DFT results

crystal	space group	method	remark	highest phonon wavenumber at q = 0 (without LO–TO splitting) [1/cm]
hexagonal FeO$_{3}$Y	P6$_{3}$/mmc	r²SCAN+U	without LO-TO splitting	719
La$_{4}$O$_{4}$S$_{3}$	Amm2	DFT (r2SCAN)	without LO-TO splitting	497
ErS$_{2}$Tl	R$\bar{3}$m	r²SCAN+rVV10	without LO-TO splitting	283
ZnSnF4	P1	DFT (r2SCAN)	without LO-TO splitting	514
F$_{3}$InSn	Cmc2$_{1}$	r²SCAN+rVV10	has imaginary modes; without LO-TO splitting	373
Ag$_{2}$Ba$_{2}$CoO$_{2}$Se$_{2}$	I4/mmm	DFT (r2SCAN)	without LO-TO splitting	372
AuGaS$_{2}$	R$\bar{3}$m	DFT (r2SCAN)	without LO-TO splitting	441
CsNiPdF5	Imma	r²SCAN+U	without LO-TO splitting	555
Be$_{3}$Ta	R$\bar{3}$m	DFT (r2SCAN)	without LO-TO splitting	725
Ba$_{2}$F$_{6}$ORu	Cc	DFT (r2SCAN)	without LO-TO splitting	809
Zr5CuSb3	P63/mcm	DFT (r2SCAN)	without LO-TO splitting	265
AgAuGa$_{2}$S$_{4}$	I$\bar{4}$	DFT (r2SCAN)	has imaginary modes; without LO-TO splitting	357